The point defect V_Pt⁰ (next to 5 Se and 1 Te) in a sheet of ordered PtSe₁.₅Te₀.₅ (24 atoms/cell) was studied in r2SCAN+D3(BJ), where its calculated electronic gap between occupied and empty levels equals 0.000 eV.